{"formula": "Sr2Ca4TeSe5", "sg": "C2", "case": "+2.25% shear strain between [100] and [010]", "xc": "SevenNet-l3i5+D3(BJ) (machine-learned potential)", "remark": "without LO-TO splitting", "maximum zone-center phonon frequency (no LO-TO splitting) [cm⁻¹]": 226}
{"formula": "Ga2Zn3Se6", "sg": "R3", "case": "+2% [0001] uniaxial strain, lateral dimensions fixed", "xc": "r²SCAN", "remark": "without LO-TO splitting", "maximum zone-center phonon frequency (no LO-TO splitting) [cm⁻¹]": 246}
{"formula": "NS", "sg": "P21/c", "case": "under an applied pressure of 1.5 GPa", "xc": "PBEsol+D4", "remark": "without LO-TO splitting", "maximum zone-center phonon frequency (no LO-TO splitting) [cm⁻¹]": 942}
{"formula": "Sc3MgO", "sg": "Pm-3m", "xc": "LDA", "remark": "without LO-TO splitting", "maximum zone-center phonon frequency (no LO-TO splitting) [cm⁻¹]": 456}